First-principles data

| Compound | Symmetry | System | Functional | Remark | Result | experimental value |
|---|---|---|---|---|---|---|
| ThCoSi | I41md | - | r2SCAN+rVV10 | - | largest atom-resolved magnetic moment 0.75 μB; μ_0M_s 0.15 T; magnitude of the spin polarization at the Fermi level 2 %; magnetic energy difference ΔE = E_other − EFM (lowest-energy other order) 9 meV per magnetic atom | - |
| Si:Ga ([Ga] = 3×10¹³ cm⁻³, strain ε = +0.52%) | - | - | effective-mass theory with HSE06 parameters and dopant level | the next with an even envelope | separation from the next energy level 33.4 meV | - |
| BaTh₃Au₂(001) surface | P4/mmm | - | r²SCAN | - | vacuum work function 2.02 eV | - |
| Li4TiS4 | I-4 | no spin | r2SCAN+rVV10 | - | mean atomic volume 19.8 Å^3/atom | - |
| F–Si–CH2–Si–Cl dimers | - | - | VASP (PBE, half hole) | - | Si 2p binding energy shift of the right atom 1.06 eV | - |
| P-doped SiC (3×10¹⁶ cm⁻³) under +0.6% strain | - | - | VASP (r2SCAN) | - | dopant ionisation energy 44.1 meV; r_rms 2.96 nm; temperature of free-carrier freeze-out 137 K | - |
| Cs₃NaW₂O₈ | P4̄ | - | r²SCAN | - | mean atomic volume 25.7 Å^3/atom | - |
| BaNi₂Ge₂ | I4/mmm | - | GGA-PBE | - | magnetic moment 0.00 μB per atom | - |
| Pd₃TlH(100) surface | Pm3̄m | - | r²SCAN | - | surface energy σ 1.26 J m-2 | - |
| BaSb₂F₁₂ | P1̄ | - | r2SCAN+rVV10 | - | calculated band gap Eg 5.88 eV | - |
| Tl2ZnO2Cl4 | C2/m | (001) surface | HSE06, with the vacuum from r2SCAN+rVV10 | - | ionization potential from the HSE06 hybrid functional 8.43 eV; EA (HSE06, most stable surface) 5.78 eV | - |
| CuBTe₂ | I4̄2d | - | HSE | - | calculated band gap Eg 1.78 eV | - |
| Ba₃Al₅(0001) surface | P6₃/mmc | another cut | GGA-PBE | - | surface energy σ 0.46 J m-2 | - |
| Ca₂P₂S₆ | P2₁/c | - | r2SCAN+rVV10 | - | E_form -1.26 eV atom⁻¹ | - |
| −0.2% strained Ag₃Pt/Re/Os(0001) surface at 190 °C | - | - | VASP (RPBE) | - | εd -4.11 eV; energy of the most favorable exchange with the second layer 2.02 eV; adsorption energy (ΔE_ads) for CO -1.30 eV; ν(M–CO) of atop CO 454 1/cm; C–O stretching wavenumber of CO adsorbed at a top site 2034 1/cm | - |
| HfPd(111) surface | Cmcm | - | r²SCAN | - | surface energy σ 1.69 J m-2 | - |
| SrInIO6 | P312 | (0001) surface | r2SCAN+rVV10 | - | ionization energy (IE) calculated with a semilocal XC functional 5.25 eV; electron affinity Eea calculated with a semilocal XC functional 2.11 eV | - |
| CeZrNi₂ | Pmmn | interstitial helium | r²SCAN | - | Eb of one added He atom -1.41 eV; change in cell volume induced by one extra helium atom 9.2 Å³; change in total magnetic moment of the cell on adding one He atom -0.14 μB | - |
| BiPO4 | P21/m | - | PET-OMat, on slabs that it relaxed and DFT didn't | - | area-weighted surface energy ⟨γ⟩ from the Wulff construction (MLIP-relaxed slabs, no DFT relaxation) 0.38 J m-2; area fraction of the dominant facet family in the Wulff shape (slabs relaxed by MLIP only) 38 %; equilibrium morphology flatness (slabs optimized with a machine-learning force field alone) 1.02; Wulff shape elongation (slabs relaxed with an MLIP only) 1.31; Wulff shape sphericity from slabs relaxed only with a machine-learned potential 0.83 | - |
| SrPtBe(100) surface | P2₁3 | - | r2SCAN+rVV10 | - | surface energy σ 1.04 J m-2 | - |
| InGeTaO₆ | P312 | - | r²SCAN | - | mean atomic volume 11.4 Å^3/atom | - |
| LiPO₃ | R3c | - | r²SCAN | - | crystallographic density Dx 3.98 g/cc; energy relative to competing phases 471 meV atom⁻¹; cohesive energy 4.68 eV atom⁻¹ | LiPO3 (monoclinic, P2/c): density = 2.461 g/cm³ |
| ReOs(100) surface | Pmma | - | r²SCAN | - | vacuum work function 4.99 eV | - |
| CsInI₂ | R3̄m | - | r2SCAN+rVV10 | - | mean atomic volume 48.4 Å^3/atom | - |